First-principles data

orthorhombic LiNiO$_4$P [Cmcm, #63] by r2SCAN+U → mean voltage of taking out all its Li 5.06 V
LiNiFeV2O8 [P1] by r2SCAN+U → mean voltage of taking out all its Li 4.73 V
LiMnPO4 [Cmcm] by r2SCAN+U → mean voltage of taking out all its Li 3.59 V
triclinic AsLiMn$_2$O$_6$ [P$\bar{1}$, #2] by r2SCAN+U → mean voltage of taking out all its Li 3.89 V
monoclinic CuF$_7$LiV [C2, #5] by r2SCAN+U → mean voltage of taking out all its Li 5.05 V